Calculated properties

We ran r2SCAN+rVV10 on Ga3Sb2P5 (Cm) (on the lattice of Ga3Al2P5) (remark: doubtful: a control may not isolate what it is meant to, or may not be quite as described) and found that its density of states within about 0.2 eV of the Fermi level is 0.113 states/eV per atom. When Al1 Bi1 Pd4 Y4 (P4/m) (uniaxial strain ε = -3% along [100]) is calculated with DFT (PBE), the density of states within about 0.2 eV of the Fermi level is 0.590 states/eV per atom and the uniaxial stress, positive in tension is -2.429 GPa. When fcc Cu is calculated with LAK, the density of states within about 0.2 eV of the Fermi level is 0.290 states/eV per atom, the mean Fermi velocity is 11.45 10⁵ m/s, the Drude plasma energy (mean over directions) is 9.095 eV and the resistivity times mean free path, ρλ (mean over directions) is 6.854 10⁻¹⁶ Ω m². As measured, it has a plasma energy of 9.3 eV (optical constants). When Mo1 N3 Ti2 (I4/mmm) (pressure: 4 GPa) is calculated with DFT (PBEsol), the density of states within about 0.2 eV of the Fermi level is 0.518 states/eV per atom. When Fe3 Mn1 (Pm-3m) ((001) in-plane biaxial strain of +1.5%) is calculated with r2SCAN meta-GGA (remark: doubtful), the density of states within about 0.2 eV of the Fermi level is 1.474 states/eV per atom and the mean Fermi velocity is 2.872 10⁵ m/s. We ran DFT (PBE) on AgCu5Sn2 (Pm) (+0.8% uniaxial strain along [001]) and found that its density of states within about 0.2 eV of the Fermi level is 0.276 states/eV per atom, its energy relative to the unstrained cell is 0.244 meV/atom and its uniaxial stress, positive in tension is 0.672 GPa. When Mo1 N2 W1 (P3m1) (uniaxial strain ε = +3.6% along [11-20]) is calculated with r2SCAN meta-GGA, the density of states within about 0.2 eV of the Fermi level is 0.340 states/eV per atom. When Ti3MoN2 (Imm2) (-1.5% uniaxial strain along [001]) is calculated with DFT (PBEsol), the density of states within about 0.2 eV of the Fermi level is 0.696 states/eV per atom, the energy relative to the unstrained cell is 1.836 meV/atom and the uniaxial stress, positive in tension is -3.011 GPa. We ran DFT-LDA on H4 Si1 (Cmcm) and found that its density of states within about 0.2 eV of the Fermi level is 0.122 states/eV per atom. We ran PW91 on Li3Cd (Fm-3m) and found that its density of states within about 0.2 eV of the Fermi level is 0.466 states/eV per atom, its mean Fermi velocity is 7.625 10⁵ m/s, its shear modulus (Hill average) is 8.64 GPa, its Young's modulus (Hill average) is 23.06 GPa, its elastic constant C11 is 25.98 GPa and its elastic constant C12 is 21.89 GPa. When TaNb3CrN5 (R3m) (at 4 GPa) is calculated with r2SCAN meta-GGA, the density of states within about 0.2 eV of the Fermi level is 0.419 states/eV per atom, the spin polarisation near the Fermi level is 3.83 % and the largest spin moment on one atom is 2.463 μB. When dhcp Au (uniaxial strain ε = -0.75% along [0001]) is calculated with RPBE (remark: doubtful: the k-mesh, or the interpolation on it, may be too coarse), the density of states within about 0.2 eV of the Fermi level is 0.294 states/eV per atom. When Co1 Ni1 Si4 (R-3m) (uniaxial strain ε = -0.75% along [0001]) is calculated with DFT (PBEsol), the density of states within about 0.2 eV of the Fermi level is 0.177 states/eV per atom, the energy relative to the unstrained cell is 0.709 meV/atom and the uniaxial stress, positive in tension is -2.204 GPa. When HfSnS4 (Cmmm) (-2.4% biaxial strain in the (001) plane, other dimensions held) is calculated with DFT (PBE), the density of states within about 0.2 eV of the Fermi level is 0.104 states/eV per atom, the energy relative to the unstrained cell is 13.80 meV/atom and the mean in-plane stress, positive in tension is -4.220 GPa. We ran r2SCAN meta-GGA on B32 NaTl ((110) in-plane biaxial strain of +2%) and found that its density of states within about 0.2 eV of the Fermi level is 0.350 states/eV per atom and its mean Fermi velocity is 6.493 10⁵ m/s. We ran DFT-LDA on Ag1 In1 Sn2 (P-6m2) (remark: doubtful) and found that its density of states within about 0.2 eV of the Fermi level is 0.445 states/eV per atom. We ran DFT (PBEsol) on LiPdAl2 (Fm-3m) and found that its density of states within about 0.2 eV of the Fermi level is 0.222 states/eV per atom, its mean Fermi velocity is 10.76 10⁵ m/s, its Drude plasma energy (mean over directions) is 7.130 eV and its resistivity times mean free path, ρλ (mean over directions) is 10.72 10⁻¹⁶ Ω m². We ran r2SCAN meta-GGA on Hf1 Mo2 Sc1 W2 (Imm2) and found that its density of states within about 0.2 eV of the Fermi level is 0.683 states/eV per atom. We ran rVV10 on TaSiC2 (R3m) (-2.4% uniaxial strain along [1-100], other dimensions held) and found that its density of states within about 0.2 eV of the Fermi level is 0.398 states/eV per atom and its mean Fermi velocity is 3.576 10⁵ m/s. We ran LAK on Ni1 Si3 Y1 (Cmmm) (remark: doubtful) and found that its density of states within about 0.2 eV of the Fermi level is 0.244 states/eV per atom. We ran MS2 on a sheet of ZrReSe4 (on the lattice of MoReSe4) and found that its density of states within about 0.2 eV of the Fermi level is 0.586 states/eV per atom. When Cd3 S4 Sn1 (Cmmm) (in the Cd₃ZnS₄ lattice) is calculated with BLYP, the density of states within about 0.2 eV of the Fermi level is 0.135 states/eV per atom. When Al4 Se3 Te3 (P2/m) (+1% biaxial strain parallel to (001), zero out-of-plane strain) is calculated with DFT-LDA, the density of states within about 0.2 eV of the Fermi level is 0.193 states/eV per atom. We ran DFT (PBE) on Hf1 N5 Ti4 (R-3m) (uniaxial strain ε = -0.75% along [11-20]) and found that its density of states within about 0.2 eV of the Fermi level is 0.417 states/eV per atom, its energy relative to the unstrained cell is 0.754 meV/atom and its uniaxial stress, positive in tension is -3.151 GPa. We ran DFT-LDA on Nb1 Ru3 Ta1 Ti1 (Amm2) (-3.6% biaxial strain parallel to (010), zero out-of-plane strain) and found that its density of states within about 0.2 eV of the Fermi level is 0.766 states/eV per atom. We ran WC on Pb3C2Ge (P3m1) (+1.5% biaxial strain in the (0001) plane) and found that its density of states within about 0.2 eV of the Fermi level is 0.239 states/eV per atom. We ran r2SCAN meta-GGA on Nb1 O6 Sr2 Ti1 (P4/mmm) and found that its density of states within about 0.2 eV of the Fermi level is 0.198 states/eV per atom. We ran DFT (PBEsol) on Ag1 Ga1 Re2 (P4/mmm) (pressure: 2 GPa) and found that its density of states within about 0.2 eV of the Fermi level is 0.830 states/eV per atom and its mean Fermi velocity is 4.509 10⁵ m/s. When Si2 Ti1 Zr1 (Pmmm) (pressure: 2 GPa) is calculated with DFT (PBEsol) (remark: doubtful: the k-mesh, or the interpolation on it, may be too coarse), the density of states within about 0.2 eV of the Fermi level is 0.504 states/eV per atom and the mean Fermi velocity is 4.774 10⁵ m/s. We ran RPBE on Cd3 Ga2 Pt3 (Pmm2) (pressure: 8 GPa) and found that its density of states within about 0.2 eV of the Fermi level is 0.329 states/eV per atom. We ran DFT-LDA on A15 Mo₃Ga ((001) in-plane biaxial strain of +2.25%) and found that its density of states within about 0.2 eV of the Fermi level is 0.482 states/eV per atom. We ran DFT-LDA on Si7C (P-43m) (remark: doubtful) and found that its density of states within about 0.2 eV of the Fermi level is 0.048 states/eV per atom.